Simulation summary

HfPd7 in Fm-3m was studied in r2SCAN, where its crystallographic density Dx equals 12.46 g/cm3, its energy relative to competing phases equals 60 meV/atom, its cohesive energy equals 4.82 eV atom⁻¹ and its total DOS at the Fermi energy equals 0.72 per eV per atom.
Within r2SCAN, LiInSi2N4 in Pc is found to have a crystallographic density Dx of 4.48 g/cm3, an energy relative to competing phases of -4 meV/atom and a cohesive energy of 5.08 eV atom⁻¹.
Mg19Sb13 in P2/m was studied in r2SCAN+rVV10, where its crystallographic density Dx equals 3.14 g/cm3, its energy relative to competing phases equals 112 meV/atom and its cohesive energy equals 2.59 eV atom⁻¹.
Y2Al2C3 in C2/m was studied in r2SCAN, where its crystallographic density Dx equals 4.35 g/cm3, its energy relative to competing phases equals 72 meV/atom and its cohesive energy equals 5.88 eV atom⁻¹.
Within r2SCAN, HfZrC2 in R-3m is found to have a crystallographic density Dx of 9.54 g/cm3, an energy relative to competing phases of 2 meV/atom, a cohesive energy of 7.86 eV atom⁻¹ and a total DOS at the Fermi energy of 0.12 per eV per atom.
Ga2O3 (gallium oxide) in C2/m was studied in HSE06, where its crystallographic density Dx equals 5.99 g/cm3 and its energy relative to competing phases equals 43 meV/atom. In the lab, Ga2O3 (α, R-3c) shows a density of 6.4 g/cm³.
Within r2SCAN, Sr3SiN3 in R-3 is found to have a crystallographic density Dx of 4.35 g/cm3, an energy relative to competing phases of 65 meV/atom and a cohesive energy of 4.53 eV atom⁻¹.
Mg3Cu2Be in Fd-3m was studied in r2SCAN, where its crystallographic density Dx equals 3.84 g/cm3, its energy relative to competing phases equals 25 meV/atom, its cohesive energy equals 2.87 eV atom⁻¹ and its total DOS at the Fermi energy equals 0.26 per eV per atom.